vdW-DF2 gives iPrOH adsorbed on bare NiAl(110) (coverage 1.08 per nm², intact) a d<sub>min</sub>(O_ads-Al_surf) of 2.05 Å.